Computed values

Compound & Symmetry & System & Theory & Remark & Result & observed \\
\hline
FeNiB$_2$ & #38 & under uniaxial strain of +1% in the [010] direction & AM05 & - & density of states within about 0.2 eV of the Fermi level 0.488 states/eV per atom; mean Fermi velocity 2.804 10⁵ m/s; spin polarisation near the Fermi level 1.46 %; largest spin moment on one atom 0.900 μB & - \\
Au$_3$Bi$_3$In$_2$Sn & #156 & - & r²SCAN+rVV10 & - & density of states within about 0.2 eV of the Fermi level 0.390 states/eV per atom & - \\
HfZrNbN3 & Imm2 & +1.6% biaxial strain in the (001) plane, other dimensions held & DFT-r2SCAN & - & density of states within about 0.2 eV of the Fermi level 0.332 states/eV per atom & - \\
AgCu$_2$In & #216 & pressure: 6 GPa & DFT-r2SCAN & - & density of states within about 0.2 eV of the Fermi level 0.249 states/eV per atom; mean Fermi velocity 13.59 10⁵ m/s & - \\
CrMnO$_4$ & #65 & pressure: 10 GPa & DFT (LDA) & - & density of states within about 0.2 eV of the Fermi level 0.468 states/eV per atom; spin polarisation near the Fermi level -51.67 %; largest spin moment on one atom 2.136 μB & - \\
InBP$_2$ & #187 & lattice parameters set to GaBP$_2$ values & DFT (LDA) & - & density of states within about 0.2 eV of the Fermi level 0.100 states/eV per atom & - \\
SnAl$_4$ & #139 & - & DFT-PBE & doubtful & density of states within about 0.2 eV of the Fermi level 0.394 states/eV per atom & - \\
PtNiTe$_2$ & #164 & under uniaxial strain of -1.5% in the [1$\bar{1}$00] direction & DFT (LDA) & - & density of states within about 0.2 eV of the Fermi level 0.635 states/eV per atom & - \\
Ni & Fm-3m & started as fcc & DFT-PBE & - & density of states within about 0.2 eV of the Fermi level 1.694 states/eV per atom; mean Fermi velocity 2.796 10⁵ m/s; spin polarisation near the Fermi level -79.91 %; shear modulus (Hill average) 94.54 GPa; Young's modulus (Hill average) 244.3 GPa; elastic constant C11 274.9 GPa & shear modulus 76 GPa (fcc), Young's modulus 214 GPa (fcc), C11 247 GPa (fcc) \\
ZrTiNi2 & Pm & - & DFT (LDA) & - & density of states within about 0.2 eV of the Fermi level 0.764 states/eV per atom; mean Fermi velocity 2.316 10⁵ m/s & - \\
NiOCl & - & sheet & revPBE & - & density of states within about 0.2 eV of the Fermi level 0.743 states/eV per atom & - \\
HfVO$_4$ & #123 & pressure: 3 GPa & DFT-PBE & - & density of states within about 0.2 eV of the Fermi level 0.284 states/eV per atom; spin polarisation near the Fermi level 100 %; largest spin moment on one atom 1.228 μB & - \\